Simulation summary

nitrogen substituting for oxygen together with added hydrogen near the amorphous SiO₂/amorphous InGaZnO₄ interface, at a depth of 1.1 Å in amorphous InGaZnO₄ from interface 2; DFT-r2SCAN (remark: one site in one model; shallow levels aren't counted; a charge that is stable in HSE06 wasn't tried in r2SCAN); stable charge state across the a-InGaZnO₄ band gap 0.00 e
C on O's site near the interface of amorphous Al2O3 on amorphous InGaZnO4, 6.9 Å into the amorphous InGaZnO4 from interface 1; HISS (remark: one site in one model; shallow levels aren't counted; includes a wider rearrangement of the stack); stable charge state across the a-InGaZnO₄ band gap 6 e